Simulation summary

Within r2SCAN meta-GGA, a dilute As solute in Al1 C3 Zr4 [P6$_3$/mmc] is found to have a solution energy of As on the C site of -0.20 eV, a C-site substitutional solution enthalpy of As at solute saturation of 2.08 eV and a relaxation volume of As on the C site of 12.7 Å³.